Computed values

## titanium oxide TiO2 [P21/c], cell parameters taken from HfO2
PBEsol results
remark: doubtful: a control may not isolate what it is meant to, or may not be quite as described
static dielectric constant ε0: 23.5
expt.: unstrained TiO2 (rutile, P42/mnm): static permittivity 100 (298 K)